Formula & Space group & System & Theory & Result \\
\hline
VCr4Al & F-43m & Mn substituting for Cr, 1 in 16 & PBEsol & electronic DOS in a window of about ±0.4 eV centered on the Fermi energy 0.614 states/eV per atom \\
V5Ru2Fe & I4/mmm & (100) surface, 8.3 Å film & r2SCAN & average nearest-neighbor distance ⟨dNN⟩ 2.447 Å; distance between the top and bottom atomic planes of the slab 6.251 Å; minimum distance between any two atoms 2.334 Å \\